[rSCAN] ordered Ca0.25Sr0.75S [#123]: V/N = 26 A^3/atom
[r²SCAN] SiGe5 [P-4m2]: V/N = 22 A^3/atom